Calculated properties

TaVFe6 (P4/mmm, #123)
functional: DFT-r2SCAN
formation energy: -0.05 eV per atom